Relaxed structures from a DFT study of an O vacancy near the interface of HfO2 on Ge(001)

They can include metastable forms and reference structures, such as a clean host or a free molecule. Learned potentials proposed many of the starting structures, and made any amorphous part.

A periodic cell (Ge88H4Hf37O85), relaxed in r2SCAN:
214
Lattice="11.3521 0 0 0 11.3521 0 -0.0988 -0.4446 27.7928" pbc="T T T"
Ge 11.051 8.903 0.394
Ge 0.447 2.543 0.504
Ge 8.156 5.586 0.533
Ge 5.867 8.022 0.502
Ge 2.732 0.086 0.596
Ge 8.721 0.113 0.649
Ge 5.148 3.313 0.629
Ge 3.355 5.101 0.673
Ge 9.846 7.113 1.638
Ge 7.094 9.875 1.708
Ge 4.251 1.447 1.926
Ge 1.308 9.965 1.931
Ge 10.117 1.491 2.037
Ge 1.544 4.164 1.974
Ge 4.242 6.964 1.983
Ge 6.951 4.154 2.051
Ge 11.296 5.656 3.114
Ge 8.495 8.471 3.224
Ge 5.678 11.277 3.202
Ge 2.77 8.474 3.256
Ge 8.529 2.817 3.357
Ge 0.014 -0.029 3.484
Ge 2.82 2.72 3.464
Ge 5.666 5.658 3.491
Ge 1.354 7.019 4.648
Ge 7.105 1.312 4.691
Ge 9.949 4.303 4.709
Ge 4.237 9.898 4.673
Ge 4.233 4.184 4.827
Ge 7.114 7.116 4.784
Ge 9.88 9.85 4.752
Ge 1.42 1.366 4.907
Ge 5.695 2.739 6.146
Ge 2.756 5.62 6.133
Ge 11.316 8.413 6.124
Ge 2.856 -0.092 6.209
Ge 8.468 -0.082 6.161
Ge 11.301 2.826 6.189
Ge 8.507 5.658 6.165
Ge 5.634 8.495 6.155
Ge 4.193 7.036 7.539
Ge 4.279 1.357 7.604
Ge 9.883 1.358 7.576
Ge 1.38 4.23 7.615
Ge 7.093 4.19 7.564
Ge 9.91 7.045 7.612
Ge 1.387 9.827 7.563
Ge 7.058 9.887 7.613
Ge 11.29 -0.112 8.949
Ge 5.593 5.579 8.933
Ge 5.668 -0.051 9.047
Ge 2.824 2.783 8.973
Ge 8.483 2.769 9.005
Ge 11.292 5.615 9.039
Ge 2.769 8.403 8.995
Ge 8.492 8.469 9.018
Ge 1.359 1.34 10.316
Ge 7.032 6.995 10.332
Ge 4.198 9.846 10.371
Ge 7.085 1.379 10.476
Ge 4.218 4.204 10.451
Ge 9.911 4.155 10.454
Ge 1.324 7.045 10.47
Ge 9.921 9.887 10.492
Ge 2.719 -0.101 11.719
Ge 5.628 8.415 11.737
Ge 0.003 2.694 11.833
Ge 2.692 5.563 11.834
Ge 8.405 5.563 11.778
Ge 8.553 0.009 11.906
Ge 5.644 2.782 11.885
Ge 11.283 8.44 11.965
Ge 4.111 1.309 13.135
Ge 4.137 7.023 13.13
Ge 7.066 9.88 13.139
Ge 7.214 4.05 13.349
Ge 1.326 4.15 13.329
Ge 9.829 6.91 13.273
Ge 1.39 9.944 13.333
Ge 9.986 1.377 13.435
Ge 5.732 5.682 14.322
Ge 5.462 -0.21 14.429
Ge 10.77 5.054 14.498
Ge 8.184 8.231 14.538
Ge 3.138 8.766 14.538
Ge 2.609 2.502 14.652
Ge 9.134 3.229 14.842
Ge 0.194 0.124 14.895
O 6.61 7.284 14.855
O 4.385 9.937 15.276
H 6.205 0.564 15.551
O 1.465 1.335 15.576
H 11.192 5.5 15.889
O 5.397 5.303 16.042
O 3.567 2.843 16.088
O 2.602 8.458 16.172
O 8.493 8.584 16.276
O 2.74 5.563 16.359
O 10.797 10.936 16.385
O 8.224 5.797 16.54
O 9.064 2.922 16.666
O 0.029 8.091 16.831
Hf 6.318 6.999 16.924
O 4.162 0.519 17.357
O 6.013 2.964 17.387
Hf 3.884 4.382 17.407
Hf 1.803 7.012 17.38
O 4.679 7.824 17.503
Hf 3.936 9.712 17.529
O 8.004 0.549 17.553
Hf 9.688 6.967 17.603
O 2.018 10.599 17.55
Hf 2.307 1.296 17.685
Hf 7.663 4.135 17.654
O 6.082 10.174 17.685
Hf 6.055 1.01 17.825
O 0.106 5.898 17.925
O 2.079 3.314 18.015
Hf 0.165 9.795 18.003
Hf 8.098 9.822 18.033
Hf 9.707 1.556 18.426
O 6.088 5.495 18.444
O 7.513 7.742 18.393
O 0.432 1.038 18.574
O 9.826 8.528 18.809
O 9.768 10.851 18.821
O 2.753 5.672 18.918
O 1.882 8.339 18.902
O 10.676 3.337 19.035
O 8.758 5.48 18.955
Hf 0.891 4.491 19.118
O 8.225 2.882 19.197
O 3.998 9.879 19.596
O 4.383 3.641 19.727
O 5.676 0.828 19.766
O 2.717 1.238 19.826
Hf 6.999 6.495 19.936
O 7.624 10.119 20.006
O 0.569 10.149 20.083
Hf 9.362 4.099 20.509
O 5.988 8.113 20.534
Hf 0.869 0.65 20.628
O 10.103 1.197 20.588
O 10.94 5.688 20.598
Hf 5.701 10.188 20.717
O 1.833 4.024 20.838
Hf 3.567 5.216 20.814
Hf 2.458 9.012 20.776
Hf 4.413 2.018 20.857
Hf 9.41 10.406 20.94
O 8.106 5.527 21.332
O 3.318 7.188 21.27
O 5.53 5.693 21.352
O 10.762 3.417 21.855
O 9.449 8.529 21.885
O 8.242 3.078 22.037
O 2.031 10.839 21.987
Hf 10.9 6.9 22.114
O 4.133 9.443 22.084
O 5.333 0.353 22.206
O 0.948 8.355 22.219
O 8.266 0.123 22.26
O 10.863 -0.183 22.379
O 3.111 1.936 22.444
Hf 5.128 7.644 22.372
O 5.389 3.189 22.456
Hf 9.767 1.787 22.742
Hf 6.916 4.496 22.66
O 6.693 9.233 22.698
Hf 1.204 3.791 22.754
O 3.209 4.664 22.781
Hf 3.592 -0.013 23.335
O 0.698 5.653 23.356
O 6.758 6.66 23.35
O 0.468 1.951 23.515
O 9.521 6.428 23.469
Hf 0.6 9.917 23.527
Hf 8.3 8.183 23.69
Hf 6.794 -0.168 23.764
Hf 4.004 3.271 24.044
O 4.625 7.477 24.32
O 10.282 9.079 24.404
O 2.416 10.042 24.381
O 9.098 0.933 24.537
O 9.568 3.383 24.457
O 7.348 4.49 24.64
O 4.99 10.451 24.576
O 6.579 1.667 24.693
O 1.966 3.676 24.758
O 3.224 1.415 24.898
O 7.896 9.861 24.897
O 4.848 4.7 25.11
O 0.206 -0.117 25.204
Hf 9.346 5.339 25.172
Hf 6.045 6.299 25.34
Hf 1.228 1.688 25.371
Hf 1.535 5.77 25.393
O 8.076 6.99 25.482
O 2.159 7.615 25.47
Hf 3.703 8.919 25.531
Hf 8.153 2.464 25.58
Hf 9.652 10.65 25.597
O 11.059 5.774 26.039
O 5.205 7.842 26.641
O -0.089 2.559 26.655
O 8.464 0.667 26.941
O 8.569 4.169 26.906
H 0.261 8.12 26.856
H 5.558 2.469 27.021
O 2.544 5.205 26.985
O 3.379 9.963 27.206
O 1.609 0.924 27.545
O 6.662 6.093 27.597
O 9.816 9.849 27.554

A periodic cell (Ge88H4Hf37O85, charge +2), relaxed in r2SCAN:
214
Lattice="11.3521 0 0 0 11.3521 0 -0.0988 -0.4446 27.7928" pbc="T T T"
Ge 11.054 8.832 0.424
Ge 0.416 2.493 0.508
Ge 8.156 5.529 0.539
Ge 5.86 7.971 0.51
Ge 2.72 0.044 0.599
Ge 8.721 0.034 0.663
Ge 5.121 3.262 0.653
Ge 3.32 5.065 0.697
Ge 9.831 7.044 1.67
Ge 7.075 9.82 1.719
Ge 4.23 1.394 1.943
Ge 1.306 9.919 1.942
Ge 10.099 1.429 2.044
Ge 1.5 4.116 1.986
Ge 4.234 6.921 1.993
Ge 6.939 4.105 2.056
Ge 11.298 5.628 3.166
Ge 8.488 8.433 3.241
Ge 5.674 11.24 3.22
Ge 2.773 8.437 3.272
Ge 8.514 2.765 3.365
Ge 2.806 2.685 3.469
Ge 5.664 5.616 3.492
Ge 0.012 11.28 3.491
Ge 7.092 1.27 4.708
Ge 9.923 4.249 4.725
Ge 1.364 6.991 4.674
Ge 4.234 9.861 4.694
Ge 4.229 4.147 4.822
Ge 7.103 7.075 4.789
Ge 9.879 9.812 4.755
Ge 1.415 1.329 4.907
Ge 2.776 5.592 6.141
Ge 11.327 8.397 6.135
Ge 5.691 2.714 6.152
Ge 11.313 2.803 6.199
Ge 8.512 5.641 6.183
Ge 5.644 8.469 6.171
Ge 2.864 11.242 6.222
Ge 8.476 11.238 6.164
Ge 4.198 7.013 7.549
Ge 4.289 1.335 7.616
Ge 9.881 1.333 7.569
Ge 1.399 4.211 7.619
Ge 7.089 4.164 7.563
Ge 9.93 7.03 7.618
Ge 1.396 9.805 7.57
Ge 7.071 9.865 7.621
Ge 5.623 5.581 8.947
Ge -0.033 -0.106 8.953
Ge 2.851 2.776 8.997
Ge 8.498 2.763 9.004
Ge -0.03 5.607 9.037
Ge 2.791 8.396 9.006
Ge 8.52 8.465 9.031
Ge 5.688 -0.066 9.053
Ge 1.389 1.326 10.325
Ge 7.056 6.998 10.339
Ge 9.939 4.147 10.434
Ge 4.223 9.833 10.375
Ge 7.109 1.368 10.47
Ge 4.247 4.2 10.46
Ge 1.348 7.037 10.475
Ge 9.943 9.888 10.492
Ge 2.767 -0.097 11.729
Ge 0.036 2.696 11.818
Ge 8.464 5.59 11.755
Ge 5.664 8.422 11.753
Ge 8.589 0.024 11.917
Ge 5.686 2.776 11.89
Ge 2.734 5.577 11.852
Ge -0.021 8.464 11.973
Ge 4.143 1.318 13.141
Ge 4.175 7.035 13.149
Ge 7.095 9.897 13.144
Ge 1.356 4.138 13.306
Ge 7.244 4.106 13.298
Ge 9.855 6.941 13.264
Ge 1.431 9.967 13.349
Ge 10.047 1.382 13.431
Ge 5.786 5.714 14.333
Ge 5.508 -0.181 14.446
Ge 10.825 5.09 14.488
Ge 8.225 8.262 14.55
Ge 3.181 8.786 14.547
Ge 2.659 2.529 14.657
Ge 9.158 3.283 14.712
O 6.653 7.317 14.84
Ge 0.259 0.155 14.931
O 4.426 9.96 15.264
H 6.261 0.589 15.555
O 1.527 1.369 15.587
H 11.23 5.453 15.905
O 3.691 2.92 16.001
O 5.492 5.307 16.039
O 2.638 8.467 16.167
O 2.822 5.581 16.346
O 8.525 8.607 16.277
O 10.85 10.954 16.4
O 8.96 2.985 16.475
O 8.264 5.837 16.522
O 0.069 8.077 16.824
Hf 6.366 7.031 16.928
O 4.204 0.543 17.371
O 6.003 2.982 17.413
Hf 3.958 4.379 17.401
Hf 1.858 7 17.377
O 4.712 7.836 17.489
Hf 3.984 9.724 17.539
O 2.058 10.589 17.549
O 8.05 0.556 17.568
Hf 7.674 4.154 17.613
Hf 9.738 6.951 17.61
O 6.119 10.192 17.675
Hf 2.341 1.269 17.762
Hf 6.097 1.03 17.862
O 0.159 5.873 17.898
O 2.146 3.3 17.97
Hf 0.21 9.766 18.019
Hf 8.13 9.818 18.046
O 6.108 5.513 18.428
O 7.543 7.753 18.405
Hf 9.744 1.51 18.468
O 0.467 1.018 18.611
O 9.87 8.5 18.818
O 9.809 10.813 18.832
O 8.782 5.466 18.932
O 2.788 5.654 18.91
O 1.907 8.33 18.899
O 10.703 3.32 18.982
O 8.258 2.876 19.132
Hf 0.936 4.46 19.092
O 4.029 9.87 19.599
O 5.706 0.821 19.793
O 4.419 3.622 19.752
O 2.741 1.22 19.857
Hf 7.024 6.489 19.937
O 7.643 10.118 20.013
O 0.617 10.133 20.09
Hf 9.39 4.083 20.48
O 6.015 8.103 20.542
O 10.095 1.173 20.577
O 10.964 5.659 20.578
Hf 0.886 0.628 20.667
Hf 5.721 10.177 20.737
O 1.856 4.006 20.824
Hf 3.589 5.2 20.814
Hf 2.482 8.994 20.782
Hf 4.449 2.011 20.896
Hf 9.418 10.383 20.965
O 8.141 5.513 21.317
O 5.557 5.675 21.349
O 3.343 7.172 21.269
O 10.792 3.371 21.822
O 9.464 8.509 21.892
O 8.262 3.062 22.004
O 2.05 10.818 22.007
Hf 10.915 6.87 22.102
O 4.155 9.426 22.088
O 5.348 0.337 22.233
O 0.962 8.327 22.212
O 8.287 0.106 22.291
O 10.887 -0.196 22.373
Hf 5.146 7.624 22.374
O 3.122 1.922 22.461
O 5.414 3.171 22.49
Hf 1.223 3.764 22.742
Hf 6.945 4.48 22.651
O 6.712 9.215 22.709
Hf 9.767 1.777 22.751
O 3.226 4.642 22.782
O 0.707 5.622 23.349
O 6.775 6.639 23.349
Hf 3.606 -0.036 23.357
O 0.475 1.932 23.519
O 9.536 6.404 23.466
Hf 0.62 9.888 23.525
Hf 8.317 8.157 23.696
Hf 6.8 -0.208 23.79
Hf 4.009 3.26 24.062
O 4.64 7.452 24.324
O 9.561 3.356 24.433
O 10.304 9.048 24.407
O 2.437 9.99 24.379
O 9.167 0.903 24.57
O 7.349 4.478 24.637
O 5.002 10.424 24.598
O 6.627 1.625 24.727
O 1.967 3.654 24.759
O 3.221 1.388 24.915
O 7.923 9.832 24.911
O 0.242 -0.159 25.214
O 4.841 4.677 25.152
Hf 9.343 5.318 25.161
Hf 6.055 6.266 25.334
Hf 1.225 1.666 25.367
Hf 1.531 5.733 25.395
O 8.088 6.962 25.491
O 2.171 7.572 25.5
Hf 3.708 8.877 25.54
Hf 8.198 2.413 25.6
Hf 9.684 10.605 25.613
O 11.056 5.736 26.039
O 11.223 2.495 26.663
O 5.211 7.8 26.654
O 8.576 4.129 26.914
H 0.24 8.03 26.882
O 8.48 0.589 26.967
H 5.525 2.412 27.047
O 2.506 5.148 27.01
O 3.378 9.929 27.219
O 1.6 0.897 27.574
O 6.676 6.058 27.62
O 9.821 9.768 27.586

A periodic cell (Ge88H4Hf37O85), relaxed in r2SCAN:
214
Lattice="11.3521 0 0 0 11.3521 0 -0.0988 -0.4446 27.7928" pbc="T T T"
Ge 0.25 2.443 0.495
Ge 8.06 5.503 0.537
Ge 5.781 7.924 0.526
Ge 11.019 8.736 0.454
Ge 2.571 0.085 0.588
Ge 4.976 3.221 0.555
Ge 3.201 5.017 0.635
Ge 8.724 11.245 0.682
Ge 9.747 6.991 1.688
Ge 7.004 9.759 1.727
Ge 4.136 1.381 1.913
Ge 1.387 4.079 1.94
Ge 1.224 9.888 1.943
Ge 6.81 4.029 1.986
Ge 4.138 6.843 1.969
Ge 10.022 1.34 2.081
Ge 11.226 5.591 3.164
Ge 2.724 8.408 3.232
Ge 5.598 11.215 3.194
Ge 8.422 2.731 3.313
Ge 8.425 8.391 3.252
Ge 2.72 2.664 3.443
Ge 5.594 5.556 3.455
Ge 11.318 11.227 3.524
Ge 7.027 1.232 4.692
Ge 9.848 4.188 4.689
Ge 1.314 6.959 4.656
Ge 4.177 9.807 4.666
Ge 4.163 4.108 4.809
Ge 7.041 7.01 4.768
Ge 9.82 9.765 4.773
Ge 1.371 1.289 4.91
Ge 5.638 2.678 6.14
Ge 2.736 5.566 6.134
Ge 5.609 8.437 6.138
Ge 11.292 8.357 6.133
Ge 11.271 2.776 6.175
Ge 8.481 5.602 6.158
Ge 2.845 11.211 6.2
Ge 8.43 11.219 6.16
Ge 7.056 4.137 7.542
Ge 4.179 6.983 7.536
Ge 4.259 1.286 7.619
Ge 9.859 1.307 7.565
Ge 1.367 4.163 7.606
Ge 9.905 6.974 7.617
Ge 1.372 9.777 7.551
Ge 7.038 9.815 7.603
Ge 11.316 -0.124 8.939
Ge 5.623 5.567 8.942
Ge 5.687 -0.103 9.038
Ge 2.85 2.76 8.986
Ge 8.487 2.759 8.985
Ge -0.012 5.582 9.03
Ge 2.779 8.373 8.986
Ge 8.524 8.451 9.009
Ge 1.394 1.292 10.324
Ge 7.071 6.98 10.34
Ge 7.118 1.339 10.435
Ge 9.951 4.129 10.426
Ge 4.218 9.791 10.367
Ge 4.252 4.181 10.456
Ge 1.368 7.01 10.481
Ge 9.952 9.861 10.486
Ge 2.793 -0.128 11.731
Ge 0.035 2.66 11.809
Ge 5.728 2.755 11.843
Ge 8.534 5.622 11.76
Ge 5.654 8.385 11.758
Ge 8.639 0.048 11.883
Ge 2.782 5.581 11.86
Ge 0.04 8.489 11.957
Ge 4.183 1.309 13.1
Ge 7.086 9.938 13.056
Ge 7.343 4.035 13.229
Ge 1.368 4.119 13.243
Ge 4.223 6.982 13.242
Ge 9.929 7 13.291
Ge 1.504 9.936 13.4
Ge 10.109 1.345 13.501
Ge 5.961 5.668 14.271
Ge 5.561 -0.145 14.428
Ge 10.911 5.139 14.479
Ge 8.276 8.411 14.502
Ge 2.787 2.616 14.584
Ge 3.251 8.762 14.638
Ge 9.256 3.303 14.716
O 6.844 7.257 14.717
Ge 0.446 0.212 14.987
O 4.481 10.012 15.303
H 6.319 0.574 15.566
O 4.038 3.321 15.556
O 1.747 1.433 15.675
H 0.086 5.516 15.843
O 5.948 5.288 16.032
O 3.095 5.778 16.291
O 2.678 8.498 16.281
O 8.09 8.83 16.262
O 8.99 3.019 16.511
O 11.04 10.967 16.48
O 8.561 5.969 16.707
Hf 6.676 7.166 16.834
O 0.065 7.894 17.009
Hf 4.198 4.471 17.236
O 4.998 7.984 17.324
O 4.331 0.625 17.372
O 5.952 3.021 17.414
Hf 1.904 6.914 17.427
O 8.126 0.55 17.515
Hf 7.621 4.213 17.492
Hf 4.13 9.772 17.514
O 2.123 10.594 17.608
O 2.541 3.23 17.693
Hf 2.454 1.185 17.812
O 0.325 5.596 17.884
Hf 6.225 1.107 17.972
Hf 0.268 9.678 18.024
O 6.157 10.3 17.966
Hf 8.208 9.854 18.121
Hf 9.921 6.723 18.186
Hf 9.725 1.634 18.448
O 5.949 5.577 18.366
O 7.645 7.76 18.549
O 0.58 1.606 18.713
Hf 1.059 3.986 18.813
O 2.778 5.545 18.848
O 9.915 8.641 18.82
O 1.844 8.281 18.942
O 9.89 10.973 18.929
O 10.462 3.548 18.976
O 8.443 5.326 18.997
O 8.093 2.75 19.067
O 4.001 9.891 19.577
O 5.736 0.889 19.876
O 2.806 1.244 19.911
O 4.435 3.67 19.941
Hf 6.817 6.478 19.916
O 0.779 10.353 19.982
O 7.67 10.195 20.089
O 10.463 6.165 20.26
Hf 9.145 4.081 20.478
O 5.93 8.154 20.541
O 10.145 1.387 20.688
O 1.612 4.032 20.718
Hf 2.452 9.075 20.745
Hf 5.709 10.22 20.699
Hf 0.94 0.765 20.79
Hf 3.447 5.238 20.766
Hf 4.468 2.036 20.992
Hf 9.406 10.547 21.032
O 3.263 7.228 21.247
O 7.936 5.541 21.332
O 5.381 5.728 21.412
O 10.531 3.788 21.913
O 9.392 8.634 21.913
O 8.059 3.087 22.008
Hf 10.732 6.994 22.008
O 2.021 10.854 22.047
O 0.857 8.384 22.072
O 4.117 9.509 22.066
O 5.325 0.381 22.282
O 10.905 -0.228 22.358
O 8.286 0.26 22.368
Hf 5.036 7.692 22.365
O 3.062 1.898 22.468
O 5.303 3.177 22.659
Hf 1.019 3.934 22.694
O 3.035 4.633 22.698
Hf 6.785 4.551 22.699
O 6.661 9.308 22.703
Hf 9.636 1.926 22.786
O 0.389 2.015 23.317
O 0.625 5.809 23.283
O 6.666 6.761 23.333
Hf 3.564 -0.009 23.379
O 9.406 6.46 23.42
Hf 0.613 9.846 23.49
Hf 8.217 8.216 23.676
Hf 6.723 -0.158 23.824
Hf 3.79 3.336 24.059
O 4.527 7.516 24.314
O 2.447 9.922 24.308
O 9.452 3.423 24.421
O 10.317 9.01 24.408
O 9.466 0.942 24.625
O 7.21 4.681 24.637
O 1.727 3.727 24.709
O 4.962 10.52 24.663
O 3.021 1.445 24.92
O 6.897 1.588 24.865
O 7.95 9.922 24.876
O 4.668 4.769 25.084
Hf 9.173 5.399 25.132
O 0.321 -0.203 25.164
Hf 1.028 1.697 25.278
Hf 5.952 6.328 25.318
Hf 1.385 5.801 25.383
O 7.988 7.083 25.48
O 2.07 7.618 25.562
Hf 3.619 8.891 25.589
Hf 9.742 10.546 25.609
Hf 8.47 2.285 25.8
O 10.913 5.768 25.998
O 10.92 2.359 26.633
O 5.12 7.82 26.678
H 5.355 2.363 26.947
O 8.531 4.142 26.896
H 0.247 7.925 26.94
O 8.548 0.487 26.996
O 2.348 5.128 26.965
O 3.249 9.99 27.2
O 1.464 0.937 27.514
O 6.609 6.049 27.571
O 9.812 9.664 27.557

A periodic cell (Ge88H4Hf37O85, charge +2), relaxed in r2SCAN:
214
Lattice="11.3521 0 0 0 11.3521 0 -0.0988 -0.4446 27.7928" pbc="T T T"
Ge 0.293 2.489 0.491
Ge 8.112 5.547 0.541
Ge 5.823 7.971 0.521
Ge 11.074 8.79 0.462
Ge 2.624 0.119 0.588
Ge 5.062 3.285 0.612
Ge 3.241 5.077 0.652
Ge 8.76 11.298 0.696
Ge 9.798 7.041 1.685
Ge 7.049 9.804 1.722
Ge 4.184 1.421 1.915
Ge 1.429 4.118 1.946
Ge 6.889 4.102 2.029
Ge 4.181 6.916 1.976
Ge 1.283 9.943 1.96
Ge 10.062 1.404 2.082
Ge 11.264 5.627 3.166
Ge 8.46 8.43 3.25
Ge 5.637 11.253 3.191
Ge 2.754 8.449 3.27
Ge 2.757 2.697 3.439
Ge 8.466 2.766 3.356
Ge 5.623 5.609 3.473
Ge -0.006 11.276 3.526
Ge 7.055 1.267 4.696
Ge 9.897 4.24 4.716
Ge 1.34 6.992 4.663
Ge 4.225 9.863 4.685
Ge 4.191 4.142 4.803
Ge 7.076 7.06 4.776
Ge 9.851 9.807 4.764
Ge 1.408 1.335 4.911
Ge 5.658 2.71 6.139
Ge 2.761 5.594 6.128
Ge 11.306 8.389 6.132
Ge 11.299 2.805 6.192
Ge 8.496 5.637 6.175
Ge 5.635 8.465 6.159
Ge 2.859 11.242 6.217
Ge 8.452 11.244 6.158
Ge 7.071 4.16 7.54
Ge 4.192 7.006 7.533
Ge 4.286 1.322 7.622
Ge 9.873 1.335 7.558
Ge 1.396 4.206 7.609
Ge 9.923 7.017 7.622
Ge 1.387 9.797 7.55
Ge 7.068 9.852 7.608
Ge 11.316 -0.113 8.933
Ge 5.622 5.577 8.934
Ge 5.695 -0.091 9.048
Ge 2.845 2.768 8.993
Ge 8.494 2.776 8.981
Ge -0.012 5.605 9.036
Ge 2.784 8.387 8.981
Ge 8.519 8.463 9.029
Ge 1.392 1.299 10.315
Ge 7.056 6.992 10.331
Ge 7.134 1.355 10.433
Ge 9.949 4.148 10.417
Ge 4.25 4.196 10.447
Ge 4.222 9.797 10.358
Ge 1.374 7.032 10.48
Ge 9.961 9.882 10.486
Ge 2.789 -0.125 11.709
Ge 8.512 5.63 11.739
Ge 0.028 2.666 11.792
Ge 5.695 2.743 11.831
Ge 5.633 8.375 11.757
Ge 8.616 0.029 11.903
Ge 2.753 5.565 11.868
Ge 0.013 8.471 11.974
Ge 4.161 1.299 13.098
Ge 7.07 9.909 13.06
Ge 7.296 4.057 13.172
Ge 4.201 6.969 13.234
Ge 1.339 4.106 13.257
Ge 9.899 6.982 13.296
Ge 1.5 9.938 13.363
Ge 10.102 1.351 13.463
Ge 5.91 5.638 14.287
Ge 5.529 -0.176 14.422
Ge 10.847 5.095 14.474
Ge 8.224 8.356 14.504
Ge 2.743 2.578 14.59
Ge 9.167 3.288 14.646
Ge 3.21 8.732 14.625
O 6.793 7.225 14.712
Ge 0.398 0.159 14.974
O 4.442 9.976 15.264
H 6.3 0.552 15.541
O 4.006 3.271 15.546
O 1.682 1.377 15.63
H -0.033 5.416 15.87
O 5.916 5.251 16.033
O 8.075 8.801 16.237
O 3.085 5.736 16.256
O 2.644 8.473 16.254
O 8.843 3.03 16.395
O 11.013 10.883 16.447
O 8.535 5.959 16.701
Hf 6.639 7.142 16.847
O 0.081 7.841 16.982
Hf 4.17 4.431 17.242
O 4.945 7.948 17.309
O 4.313 0.603 17.358
O 5.909 2.996 17.427
Hf 1.915 6.877 17.41
Hf 7.579 4.19 17.506
Hf 4.119 9.75 17.512
O 8.138 0.539 17.557
O 2.109 10.567 17.583
O 2.499 3.187 17.662
Hf 2.446 1.147 17.837
O 0.335 5.554 17.857
O 6.151 10.284 17.87
Hf 6.213 1.077 17.971
Hf 0.269 9.619 18.015
Hf 8.201 9.824 18.116
Hf 9.927 6.667 18.152
O 5.937 5.564 18.364
Hf 9.71 1.585 18.545
O 7.576 7.77 18.544
O 0.559 1.569 18.729
O 9.892 8.583 18.749
Hf 1.043 3.95 18.809
O 2.793 5.5 18.817
O 10.439 3.53 18.947
O 1.85 8.249 18.925
O 8.43 5.332 18.995
O 9.893 10.91 18.971
O 8.072 2.757 19.067
O 4.011 9.863 19.574
O 5.718 0.848 19.872
O 2.798 1.215 19.91
O 4.425 3.64 19.928
Hf 6.806 6.469 19.923
O 0.814 10.316 19.96
O 7.637 10.178 20.071
O 10.468 6.133 20.255
Hf 9.142 4.094 20.476
O 5.925 8.137 20.573
O 10.097 1.38 20.684
O 1.608 4.027 20.709
Hf 2.45 9.051 20.739
Hf 5.695 10.199 20.739
Hf 0.924 0.72 20.783
Hf 3.445 5.212 20.752
Hf 4.47 2.016 20.996
Hf 9.349 10.529 21.067
O 3.253 7.2 21.238
O 7.935 5.544 21.34
O 5.377 5.705 21.411
O 10.534 3.774 21.901
O 9.379 8.622 21.911
O 8.061 3.092 22.011
Hf 10.729 6.979 22.001
O 2.017 10.838 22.049
O 0.848 8.372 22.073
O 4.102 9.481 22.078
O 10.902 -0.238 22.33
O 5.314 0.364 22.295
O 8.263 0.261 22.387
Hf 5.013 7.659 22.374
O 3.062 1.886 22.467
O 5.309 3.164 22.651
Hf 1.023 3.927 22.69
Hf 6.785 4.546 22.708
O 3.038 4.619 22.688
O 6.661 9.307 22.72
Hf 9.628 1.939 22.791
O 0.382 2.013 23.318
O 0.62 5.799 23.288
O 6.657 6.747 23.345
Hf 3.551 -0.019 23.386
O 9.407 6.465 23.424
Hf 0.605 9.84 23.487
Hf 8.213 8.216 23.691
Hf 6.708 -0.167 23.85
Hf 3.797 3.325 24.052
O 4.519 7.503 24.33
O 2.432 9.915 24.322
O 9.459 3.428 24.424
O 10.301 9.025 24.408
O 9.443 0.954 24.632
O 1.736 3.725 24.706
O 7.227 4.667 24.652
O 4.947 10.507 24.675
O 3.026 1.441 24.922
O 6.868 1.593 24.876
O 7.942 9.922 24.901
O 4.684 4.756 25.076
Hf 9.191 5.405 25.132
O 0.312 -0.192 25.158
Hf 1.034 1.706 25.267
Hf 5.957 6.319 25.321
Hf 1.392 5.797 25.386
O 7.992 7.078 25.488
O 2.07 7.613 25.584
Hf 3.621 8.89 25.593
Hf 9.739 10.564 25.613
Hf 8.438 2.308 25.79
O 10.925 5.782 26.016
O 10.962 2.389 26.638
O 5.142 7.83 26.68
O 8.55 4.161 26.914
H 0.301 7.99 26.942
O 8.558 0.519 27.009
H 5.46 2.431 27.008
O 2.383 5.124 26.968
O 3.273 9.994 27.215
O 1.495 0.957 27.536
O 6.636 6.073 27.606
O 9.857 9.716 27.589
